First-principles data

formula	system	method	remark	Ir 4f7/2 binding energy (referenced to the Fermi level, calibrated to one measured line) [eV]	XPS chemical shift of Ir 4f7/2 from the substrate component [eV]
pristine iridium (111) substrate	surface Ir atom (bonded to 9 Ir, and to F of the adsorbate; level with the adsorbate-free surface's top heavy atom; one of 2 alike) beside intact adsorbed TiF4, areal coverage of 0.98 per square nanometer	RPBE ΔSCF on r²SCAN+rVV10 geometries	its lab check passed, but had no case like this	60.68	-0.13